DFT results

Al8 Cu1 Rh2 (010) surface [C2/m, No. 12], 20.4 Å thick layer
functional: LDA
density of states within about 0.2 eV of the Fermi energy: 0.354 states/eV per atom

As5 Ga1 In5 Sb1 [Cm, No. 8], Te-for-As substitution (site 1 of 5), 1 of 15 replaced
functional: r2SCAN
lattice parameter a: 16.08 Å
lattice constant b: 4.354 Å
c lattice constant: 10.36 Å
doped-site bond distance d_avg, averaged over the 4 nearest neighbours: 2.864 Å
relative change in volume per atom: 2.320 %

As1 Cd1 P1 Sn1 [I2₁2₁2₁, No. 24], Se-for-As substitution, 1 of 8 replaced
functional: vdW-DF2
remark: doubtful: it includes the strain energy of another functional's geometry
substitutional energy: -0.35 eV

Cu3 Sn1 [Pm-3m, No. 221]
functional: LDA
remark: doubtful: it includes the strain energy of another functional's geometry
E_f: 0.04 eV per atom
experimental value: Cu3 Sn1 (orthorhombic Cu3Ti type, Pmmn): formation enthalpy = -32.8 kJ/mol

La1 Ru2 Sb2 (101) surface [I4/mmm, No. 139], 4.1 Å thick layer
functional: r2SCAN
mean nearest-neighbour (NN) spacing: 2.630 Å
height difference between the highest and lowest nuclei in the film: 3.630 Å
minimum interatomic distance: 2.507 Å

Cd4 S1 Se1 Te2 [I-4, No. 82]
functional: r2SCAN
directionally averaged hole effective mass (harmonic mean): 0.257 mₑ
modulus of rigidity (Hill average): 15.16 GPa
VRH Young's modulus: 41.13 GPa
excess enthalpy over a mechanical mixture of I-42d Cd₂SeTe and I-42d Cd₂STe: 0.837 meV atom⁻¹
ν (Hill average): 0.357
longitudinal sound velocity v_l (polycrystalline): 3.525 km s⁻¹

Cl1 Sc1 Se1 [Pmmn, No. 59]
functional: rVV10
remark: doubtful
electron effective mass: 1.85 mₑ

SnS2 [Fd-3m]
functional: r2SCAN
theoretical largest energy gap near the Fermi level: 1.531 eV
theoretical electronic gap between occupied and empty levels: 1.531 eV
experimental value: SnS2 (hexagonal, P-3m1): band gap = 2.3 eV

Ir5 Sc1 Ti4 [P4/mmm, No. 123]
functional: optPBE-vdW
theoretical electronic band gap: 0.00 eV

TeO3 [C2/m], sheet, 2 layers
functional: TASK
theoretical smallest direct gap: 4.220 eV

Cr2 Mg2 O7, (110)-cut slab, film thickness ~15 Å, plane indexed on the ordered lattice, Se replacing the outermost O atoms
functional: PBEsol
mean nearest-neighbour (NN) spacing: 1.863 Å
vertical distance between the top and bottom atoms: 15.18 Å
substituent–host NN distance in the slab: 2.484 Å

cesium magnesium triiodide (10-10) surface [P6₃/mmc, No. 194], 7.0 Å thick layer
functional: HSE06
CBM depth below vacuum: 1.42 eV

Cd2 P2 Ra1 (100) surface [I4/mmm, No. 139], 8.5 Å thick layer
functional: mTASK
ionization potential: 3.24 eV

BaAg2HfSe4 [I222]
functional: TASK
theoretical smallest direct gap: 1.993 eV

Pb1 S1 Sn1 Te1 [Cm, No. 8]
functional: r2SCAN
electron effective mass: 0.26 mₑ

CsAsF4 [C2]
functional: HSEsol+SOC
electron effective mass: 1.27 mₑ

Ge2 Hf1 Ni1 (100) surface [Pmn2₁, No. 31], 3.9 Å thick layer
functional: r2SCAN
workfunction: 4.96 eV

Hf1 O6 Pb1 Sr2 (010) surface [P2₁/c, No. 14], 5.9 Å thick layer
functional: HSE06
theoretical electronic band gap: 3.35 eV

Al3 As2 P1 (100) surface [C2, No. 5], 11.9 Å thick layer
functional: HSE06
CBM depth below vacuum: 4.21 eV

Co1 I1 Te1 [Pmmn, No. 59]
functional: rVV10
min. optical phonon freq. at Γ (imag. as negative): 51.34 cm^-1

Ag2SiS3 [Cmc21], (100) surface, 17.1 Å film
functional: HLE17
theoretical smallest direct gap: 2.503 eV

Fe1 Ge1 Rh2 [I4/mmm, No. 139]
functional: PBEsol
longitudinal sound velocity v_l (polycrystalline): 5.558 km s⁻¹
transverse acoustic velocity v_T in polycrystalline form: 2.655 km s⁻¹
θ_D^el: 376.5 K

Sb6 Sc1 Y5 [C2/m, No. 12], Te-for-Sb substitution (site 2 of 2), 1 of 18 replaced
functional: BEEF-vdW
density of states within about 0.4 eV of the Fermi energy: 0.189 states/eV per atom

PdNi4AlP [P4/mmm], Cu substituting for Pd, 1 in 4
functional: HSEsol
density of states within about 0.4 eV of the Fermi energy: 0.190 states/eV per atom

Cs2BeO2 [C2/m]
functional: LAK
directionally averaged hole effective mass (harmonic mean): 4.523 mₑ

In1 Mg4 Pd3 [P4/mmm, No. 123], neutral Mg-on-In antisite defect, cell size N_atoms = 32
functional: r2SCAN
density of states within about 0.4 eV of the Fermi energy: 0.328 states/eV per atom

Au3In2Bi2 [C2/m], (001) surface, 5.7 Å film
functional: optB88-vdW
workfunction: 4.08 eV

Pd1 Pt5 V4 [P4/mmm, No. 123], Ir-for-Pt substitution (site 3 of 3), doped with 10% iridium
functional: mBEEF
density of states within about 0.4 eV of the Fermi energy: 0.714 states/eV per atom

Al1 As2 Ga7 Sb6 [Pm, No. 6], neutral missing Ga atom (site 7 of 7), cell size N_atoms = 32
functional: r2SCAN
average outward displacement of the defect's nearest neighbors: -0.266 Å
largest atomic shift in the host crystal: 0.351 Å

Br2 Cl4 Cs2 Sn1 [I4/mmm, No. 139], O-for-Cl substitution, 1 of 16 replaced
functional: DD-PBE0
theoretical largest energy gap near the Fermi level: 5.223 eV
theoretical electronic gap between occupied and empty levels: 5.223 eV
net μ_spin per cell: 1 μB
maximum site-projected spin moment: 0.745 μB

MnFeCoNi [I-4m2], (100) surface, 3.5 Å film
functional: HSEsol
theoretical electronic band gap: 0.00 eV

Al4 Ba2 Ga3 Ge1 [P-4m2, No. 115], Bi-for-Ge substitution, 1 of 4 replaced
functional: r2SCAN
lattice parameter a: 4.647 Å
c lattice constant: 10.76 Å
doped-site bond distance d_avg, averaged over the 4 nearest neighbours: 2.844 Å
relative change in volume per atom: 2.087 %